Computed values

- layered hexagonal (held flat) Al0.75Sc0.25N with Zn on 8.33% of the cation sites and Si on 8.33% of the cation sites, stress-free, one quasi-random Al28Sc12Si4Zn4N48 cell: r2SCAN+rVV10 effective coordination number of Zn 4.5, average bond length of Zn 2.081 angstrom, effective coordination number of N 4.3, average bond length of N 1.979 angstrom
- *C2H4 + *O → *CH2CH + *OH on Ru(10-15): harmonic transition-state theory on r2SCAN+rVV10//rev-vdW-DF2 (remark: the same calculation in rev-vdW-DF2 missed its lab check on barriers) log10 of the forward reaction rate per site in s⁻¹ at unit coverages and 200 °C -4.7, log10 of the forward reaction rate per site in s⁻¹ at unit coverages and 300 °C -1.6, log10 of the forward reaction rate per site in s⁻¹ at unit coverages and 400 °C 0.6, log10(k_rev/s⁻¹) at 300 °C, per site at unit coverages 0.0
- Al3Nb [I4/mmm], stoichiometric crystal, D022 structure: PBEsol + transition-state theory with r2SCAN vibrations (remark: the same calculation in r2SCAN missed its lab check on diffusion in compounds; leaves out a mechanism that could be faster; a lower path may exist) activation energy for net-transport (non-tracer) diffusion of Nb along the c axis at 300 °C 4.95 eV, lg D of Nb parallel to c at 100 °C, mass-transport diffusivity rather than tracer diffusivity, D in cm² s⁻¹ -66.6, lg D of Nb parallel to c at 300 °C, mass-transport diffusivity rather than tracer diffusivity, D in cm² s⁻¹ -43.3, lg D of Nb parallel to c at 400 °C, mass-transport diffusivity rather than tracer diffusivity, D in cm² s⁻¹ -36.8
- amorphous InGaZnO4 cooled from the melt at 270 K/ps, Ga atom (neighbours O at 1.82, 1.84, 1.86, 2.02 and 2.24 Å; nearest metal Zn at 2.99 Å; 2.67 Å from the defect) at interstitial H (charge +1; as a hydroxyl; nearest metals Zn at 2.6 Å, Ga at 2.7 Å, In at 2.7 Å, Zn at 2.7 Å and Zn at 2.8 Å): HSE06 on r2SCAN geometries (remark: such values missed their lab check; a learned potential made the glass) nuclear quadrupole coupling constant C_Q of ⁷¹Ga -29.3 MHz, ηQ 0.71